According to r2SCAN+rVV10, the reaction Si-N + H2S → Si-SH + H-N of one molecule with one Si-N bond in glassy Si2N2O (at one 1.69 Å bond picked as typical, with the attacked Si bonded to 3 N and 1 O, and the leaving N to 3 Si at angles of 121° and 139° to the bond, with the molecule beside it, before it reacts) (remark: a learned potential made the glass; other bonds change too) has a Bader charge of the attacked Si of 3.07 e, a Bader charge of the leaving N of -2.32 e, a Bader charge of the molecule's S of -0.26 e and a Bader charge of the transferred H of 0.04 e.
According to LAK with a full core hole on r2SCAN geometries, an O atom (neighbours Zn at 1.95 Å (which has 4 O), Zn at 1.98 Å (3 O), Ga at 2.00 Å (4 O), Zn at 2.10 Å (4 O); 2.28 Å from the defect) at an O vacancy (charge 0; the missing O was bonded to 2 Ga and 2 Zn; nearest metals Ga at 1.5 Å, Zn at 1.5 Å, Ga at 1.9 Å, Zn at 2.9 Å and Ga at 3.5 Å) in amorphous Ga-Zn oxide (Ga:Zn = 1:2) (remark: such values missed their lab check; a learned potential made the glass) has a shift of the onset of the O K-edge absorption (relative to the same atom without the defect) of -0.36 eV and a shift of the centroid of the O K-edge absorption (relative to the same atom without the defect) of -0.09 eV.
At the r2SCAN+rVV10 level, t-ZrO2 (space group P42/nmc) co-doped with 3.12% La and 3.12% Sc on cation sites plus 1.56% compensating V_O per O site (cell and ions relaxed to zero stress, single Zr30LaScO63 SQS cell) shows an effective coordination number of O of 3.4 and a mean bond length of O of 2.157 Å.
According to DD-PBE0 on HSE06 geometries, interstitial Ru in alpha-aluminium oxide (space group R-3c) (charge +1, spin 1/2, about Ci symmetry, nucleus: Al with 6 O at 1.81 to 2.13 Å and 1 Ru at 2.24 Å, 2.24 Å from the atom with the most spin, mean of 2 alike) has a quadrupole coupling eQVzz/h of ²⁷Al of -7.22 MHz and a net spin on the atom (in its Voronoi cell) of -0.004 electrons.
At the rev-vdW-DF2 level, N at a subsurface interstitial site of Si-terminated PtSi(011) (b < a < c setting, N coverage 1.3 nm⁻², lowest-energy site 2.37–4.73 Å deep) shows a height of N above the clean surface's top atoms of -4.68 Å, a distance from N to the nearest Si of 1.76 Å, a distance from N to the nearest Pt of 2.12 Å and a Bader charge of N of -1.99 e.
At the r2SCAN+rVV10 level, a freestanding Hf0.5Zr0.5O2 membrane with (111) faces and 5 cation layers, derived from the polar oIII polymorph (Pca2_1) (peroxide-forming O adatoms at a coverage of 1 per 45 Å² on each side, polar axis along [001], Hf and Zr on alternating planes) (remark: not checked against measurements; includes the effect of the field from its faces' net charge; it may have no barrier to the lower form; only metastable) shows an energy above the lowest structure found for this film of 5 meV per cation.
According to PBEsol on r2SCAN+rVV10 geometries, an unsupported orthorhombic GeO2(100) film (α-PbO2 type, Pbcn, 12 cation layers) (indexed with a = 4.3 Å, b = 5.3 Å, c = 4.8 Å, no adsorbates) (remark: not checked against measurements) has a surface energy (mean of both faces) of 1.63 J/m2, an energy relative to the bulk rutile (P42/mnm) phase of 313.3 meV per cation, an energy of the crystal that it was cut from relative to the bulk rutile (P42/mnm) phase of 98.0 meV per cation and a magnitude of the difference between its faces' vacuum levels of 0.00 eV.
According to ωB97M-V/C-PCM//B3LYP-D4, the oxidation by H2O2(aq) combined with H3O⁺ of the gallium-arsenic bond in the Ga(OH)2(H2O)-AsH2 cluster used to model GaAs (+3 explicit H2O, [preassociated etchant] = 1 M, stepwise oxidation) (remark: this method missed its lab check; the change with temperature is unreliable; probably too high, as this functional overestimates saddles with a long O-O bond; the metal has fewer neighbors than in many solids, so may react far more easily than its film; the metal may hold too few waters; ωB97M-V's barriers on metals are below measured ones) has a log10 of the Eyring rate per bond in s⁻¹ (80 °C, 1 mol/L of preassociated etchant) of -3.8.
At the LAK with a full core hole on r2SCAN geometries level, an O atom (neighbours Zn at 1.98 Å (which has 4 O), Zn at 2.00 Å (4 O), In at 2.16 Å (5 O), In at 2.20 Å (6 O)) in amorphous InGaZnO4 of low density (5.53 g/cm³) (defect-free, quenched sample 7, 1 eV broadening, energy scale calibrated to ZnO's measured peak) (remark: such values missed their lab check; a learned potential made the glass) shows an onset of the O K-edge absorption (where the cross-section reaches 0.25 Mb) of 532.12 eV, a centroid of the O K-edge absorption (over 528 to 548 eV) of 538.12 eV, a peak energy of the O K-edge absorption (1st of 2 peaks) of 533.8 eV and a peak energy of the O K-edge absorption (2nd of 2 peaks) of 536.2 eV.
At the PBEsol ΔSCF on r2SCAN geometries level, a pair made of a substitutional Cl impurity at the O site and a substitutional Cl impurity at the O site in cuprite dicopper oxide (charge 0, atom: Cu with 1 O at 2.03 Å, 1 Cl at 2.22 Å and 4 Cu at 2.41 to 2.49 Å, part of the defect) (remark: such values missed their lab check, which had only other elements) shows a core-level Cu 2p binding-energy shift (relative to the perfect crystal) of 0.10 eV.
At the r2SCAN level, Ta-site Ge in amorphous Ir45Ta55 (unweighted average over sites) (remark: this method missed its lab check; a learned potential made the glass; some hops end in hardly any well; only 2 sites gave a value; sites were chosen for an easy hop of the host's atom) shows an activation energy of the vacancy hop relative to Ta's own (barrier difference less binding) of 0.15 eV.
At the r2SCAN level, an O atom (bonded to 1 In, 1 Ga and 1 Zn; to 1 In, 1 Ga and 2 Zn without the defect; 1.81 Å from the defect) at interstitial H (charge -1; as a hydroxyl; nearest metals Zn at 2.5 Å, Zn at 2.5 Å, Zn at 2.7 Å, Ga at 2.8 Å and In at 3.1 Å) in amorphous In-Ga-Zn oxide (In:Ga:Zn = 1:1:2) (remark: not checked against measurements; a learned potential made the glass; it may ionize in a larger cell; metals trap two of the electrons, and in HSE06 such forms are almost never as stable as charge +1; includes a lasting rearrangement of the glass; without the cell's charged background, about 0.2 eV higher per unit of positive charge; with the core hole its sign may differ) shows an initial-state O 1s binding-energy shift (relative to its element's mean in the defect-free film) of 0.05 eV and an initial-state O 1s binding-energy shift (relative to the same atom without the defect) of -0.43 eV.
At the HISS level, C on O's site with added H near the interface of amorphous Al2O3 on β-Ga2O3(-201) (0.8 Å inside β-phase Ga2O3 from interface #1) (remark: one site in one model; includes a wider rearrangement of the stack; the passivant doesn't stay bonded at the defect; not checked against measurements) shows a binding energy (positive if bound) relative to a free H atom (charge +4 before and after) of 1.49 eV, a binding energy (positive if bound) relative to a free H atom (charge +3 before and after) of 3.54 eV and a binding energy (positive if bound) relative to a free H atom (charge +2 before and after) of 2.58 eV.
According to r2SCAN+rVV10, α-quartz SiO2(10-10) with 7.6 vicinal silanols per nm², after adsorbing 0.8 HCl per nm² (cell area 1.31 nm²) (remark: from a provisional projection) has a mean Cl-H ICOHP (added Cl bonded to 1 H) of -7.34 eV and a mean Cl-H bond order ICOBI (added Cl bonded to 1 H) of 0.78.
According to PBE0-D3(BJ)/SMD//B3LYP-D4, the aqueous cleavage of the B-O bond of BF2-OSi(OH)3 (a cluster model of borosilicate glass) by two HF (3 extra explicit H2O, [preassociated etchant] = 1 M, associative mechanism) (remark: this method missed its lab check; the change with temperature is unreliable; rough, as its top isn't a saddle) has a log10 of the Eyring rate per bond in s⁻¹ (80 °C, 1 mol/L of preassociated etchant) of 1.2.
According to r2SCAN, substitutional Cd on the Al site at the Sb-core 30° Shockley partial in aluminium antimonide (space group F-43m) (Burgers vector 1/6⟨112⟩, line along ⟨110⟩, glide plane (111), core structure: glide set, with its core atoms paired along the line, one defect per 17.5 Å of line) (remark: this method missed its lab check in Si; includes the potential of a charged line, which depends on the cell) has a binding energy to the dislocation (positive if they attract, charge -1) of 0.43 eV.
According to binary-encounter-Bethe (BEB) theory on G0W0 levels//ωB97X-D3(BJ), gaseous Zn(OtBu)2 (name: bis(tert-butoxo)zinc) (remark: not checked against measurements) has a total electron-impact ionization cross section at 70 eV of 28.8 Å², a total electron-impact ionization cross section at 100 eV of 28.7 Å², a total electron-impact ionization cross section at 200 eV of 23.6 Å², a total electron-impact ionization cross section at 500 eV of 14.5 Å² and a total electron-impact ionization cross section at 1000 eV of 8.97 Å².
According to B3LYP-D4/C-PCM, the intermediate in the aqueous cleavage of the Si-O bond of Si(OH)3-OAs(OH)2 (a cluster model of arsenic-doped oxide) by water (helped by NH3) (3 further explicit waters, etchant at 1 mol/L, associative path; at this point: adduct) has a Si-O distance (bond to the leaving group) of 1.809 Å.
At the HSE06 level, a regular Si-O bond near the interface of orthorhombic Hf0.5Zr0.5O2(100) on amorphous SiO2 (0.1 Å into the amorphous SiO2 from interface 2, total charge 0, reaction: among the atoms of Si-O + H2, a step that breaks Si-O and H-H and forms Zr-O, Si-H and O-H) (remark: one path at one site in one model; not checked against measurements) shows a reaction energy (final less initial state) of 1.84 eV.
According to r2SCAN, Nb migration by the interstitial mechanism in TaSi2 (space group P6222) has a magnetic moment of Nb (at the transition state) of 0 μB, a relaxation volume (at the transition state) of 25.2 Å³, a shortest Nb-Si distance (at the transition state) of 2.36 Å and a shortest Nb-Ta distance (at the transition state) of 2.54 Å.
At the TASK level, Al replacing Si near the interface of SiO2 on the polar Al0.25Ga0.75N surfaces (5.7 Å into amorphous SiO2 from interface 2 (N face, (000-1), of Al0.25Ga0.75N), site bonded to 4 O) (remark: one site in one model; shallow levels aren't counted) shows a stable charge with the Fermi level at the VBM of Al0.25Ga0.75N of 0.00 e and a stable charge with the Fermi level at the CBM of Al0.25Ga0.75N of -1 e.
At the r2SCAN level, a Ga atom (bonded to 5 O; 2.35 Å from the defect) at interstitial H (charge +1; as a hydroxyl; nearest metals Ga at 2.4 Å, Ga at 2.4 Å, In at 2.8 Å, In at 2.9 Å and Ga at 3.0 Å) in amorphous In-Ga-O with In:Ga = 1:1 (remark: such values missed their lab check; a learned potential made the glass; includes a lasting rearrangement of the glass) shows a quadrupole coupling C_Q of ⁷¹Ga of 14.5 MHz and a field-gradient asymmetry η of 0.55.
According to r2SCAN, interstitial H near the interface of HfO2 on GaN(0001) (4.6 Å into the amorphous HfO2 from interface 2, the N face, (000-1), of GaN against HfO2, bonded to 1 O at charge +1, bonded to 3 Hf at charge -1, Fermi level at the VBM of GaN, against H2 molecules) (remark: one site in one model; the H stays a proton, with its electrons on the stack's own atoms; not checked against measurements) has a formation energy (charge 0) of 1.47 eV.
At the PBEsol level, the band of the symmetric Ru-C stretch of CH2 bonded to C and three Ru (mixed with the skeletal bend at Ru bonded to C and 9 Ru; one mode per cell) at the reacting site before the step ZnEt* → Zn* + Et* (earlier: ZnEt2 dissociates at its bond to Et) on pristine Ru(0001) (simulation cell of 1.0 nm²) (remark: such values missed their lab check in r2SCAN+rVV10) shows a harmonic wavenumber of 381 cm-1.
At the LAK on r2SCAN geometries level, an O atom (bonded to 4 In; 3.55 Å from the defect) at interstitial H (charge -1; as a hydroxyl; nearest metals Zn at 2.4 Å, In at 2.6 Å, In at 2.7 Å, Zn at 2.8 Å and In at 2.9 Å) in amorphous In-Zn-O with In:Zn = 2:1 (remark: such values missed their lab check; a learned potential made the glass; it may ionize in a larger cell; metals trap two of the electrons, and in HSE06 such forms are almost never as stable as charge +1; includes a lasting rearrangement of the glass; the sign means little, as η is near 1) shows a quadrupole coupling C_Q of ¹⁷O of -2.05 MHz.
At the r2SCAN+rVV10//rev-vdW-DF2 level, the reaction SiI4* → SiI3* + I* on Co/Si-terminated CoSi2(110) (remark: not checked against measurements) shows a reaction energy (each species adsorbed separately) of -1.76 eV.
At the r2SCAN+rVV10 with HSE06 band edges level, a substitutional Mg impurity at the Bi site in rhombohedral bismuth triselenide (μi = μi(pure element) for every species) (remark: not checked against measurements) shows a formation energy with Fermi level in mid gap of -1.55 eV and a most stable charge with Fermi level in mid gap of -1 e.
According to TASK, an O vacancy near the interface of amorphous HfO2 on amorphous In2O3 (2.0 Å into the amorphous HfO2 from interface 1, at a site bonded to 3 Hf + 1 In) (remark: one site in one model; shallow levels aren't counted; a lower state of another sort isn't counted; a lower structure may be missing) has a stable charge across the gap of amorphous In2O3 of 2 e.
At the r2SCAN level, heavily Ca-doped ZnO (P6₃mc) at a doping level of 5.9×10²⁰ cm⁻³ (1.39% of Zn replaced) (periodic dopants in the neutral charge state, lattice vectors of the r2SCAN-relaxed undoped host) (remark: not checked against measurements) shows a mean linear lattice strain if the cell were freed of 0.171 %, a lattice strain along c if the cell were freed of 0.081 %, a lattice strain perpendicular to c if the cell were freed of 0.215 %, a linear lattice strain per dopant density of 2.90 Å³ and a computed change in the band gap from the dopants' lattice strain alone of -0.006 eV.
At the r2SCAN level, an In atom (bonded to 5 O; to 6 O without the defect; 2.42 Å from the defect) at an O vacancy (charge +2; the missing O was bonded to 3 In; nearest metals In at 2.2 Å, In at 2.4 Å, In at 2.6 Å, In at 3.0 Å and In at 3.4 Å) in non-crystalline In2O3 (remark: not checked against measurements; a learned potential made the glass; without the cell's charged background, about 0.2 eV higher per unit of positive charge; with the core hole its sign may differ) shows an initial-state In 1s binding-energy shift (relative to its element's mean in the defect-free film) of 0.43 eV and an initial-state In 1s binding-energy shift (relative to the same atom without the defect) of 0.55 eV.
According to r2SCAN+rVV10 with HSE06 band edges, a substitutional Cd impurity at the Mo site in hexagonal molybdenum(IV) telluride (growth conditions chosen to minimise the dopant's formation energy, chemical potentials of -1.03 eV (Cd) and -0.92 eV (Mo) referenced to the elements) (remark: not checked against measurements) has a formation energy with Fermi level at valence band top (charge +1) of 3.12 eV, a formation energy with Fermi level at valence band top (charge 0) of 3.45 eV, a formation energy with Fermi level at valence band top (charge -1) of 4.09 eV, a formation energy with Fermi level at valence band top (charge -2) of 5.06 eV and a formation energy with Fermi level in mid gap of 3.45 eV.
At the r2SCAN level, a substitutional In impurity at the O site in iridium dioxide (space group P4_2/mnm) shows a Bader charge of In of 1.37 e, a magnetic moment of In of 0 μB, a relaxation volume of 14.2 Å³, a shortest In-O distance of 2.08 Å and a shortest In-Ir distance of 2.42 Å.